{"compound": "AlB6Ta2 (0001)", "space_group": "P6/mmm", "method": "r²SCAN", "remark": "on (0001), next to Al", "H2O dissociated-state energy with the fragments next to each other (r2SCAN meta-GGA) [eV]": -2.06}